rev-vdW-DF2 run on the reaction MoF5* → MoF4* + F* on Si-terminated tetragonal MoSi2(112) precovered with 16.9 Si per nm², 1.24 nm² cell (remark: this method missed its lab check on clean surfaces' barriers; the layer has a lower arrangement that the search missed; the surface itself rearranges; counts from the reactant's rearranged layer; no saddle, as the path falls straight to the products) finished: energy of the highest point on the proposed path relative to the gas-phase reactant = -1.89 eV
optB88-vdW//rev-vdW-DF2 run on O loss from adsorbed O3 to give O2* and O* on Ru(10-15) after preadsorption of 1.8 C5H5 per nm², cell cross-section 1.69 nm^2 (remark: the same calculation in rev-vdW-DF2 missed its lab check on clean surfaces' barriers; the layer rearranges into a higher form than its reference, and a lower one may exist; no saddle, as the path falls straight to the products; a reactant or product has no intact minimum) finished: energy of the highest point on the proposed path relative to the gas-phase reactant = -4.02 eV